The band of the rock of PH2 bonded to Si (one mode per cell) at the reacting site after the step PH3(g) → PH2* + H* (at the two atoms of one dimer (bare Si and bare Si)) on clean Si(001)-2×1 (2.4 nm² cell) was studied in GGA-PBEsol (remark: not checked against measurements; the product may have lower forms), where its IR intensity per cell from the dynamic dipole normal to the surface equals 2.4 km/mol. The band of the antisymmetric Si-Cl stretch of Cl bonded to Si (one mode per cell) at the reacting site before the step O-SiHCl2* + H2O → O-SiHCl(OH)* + HCl (earlier: SiHCl3 binds at O-H and loses Cl as HCl) on amorphous SiO2 with 4.1 OH/nm² (1.5 nm² cell) was studied in rev-vdW-DF2 (remark: not checked against measurements; one small patch, and a learned potential made the glass; less sure, as it couples to atoms that were held), where its IR intensity per cell from the dynamic dipole normal to the surface equals 36 km/mol.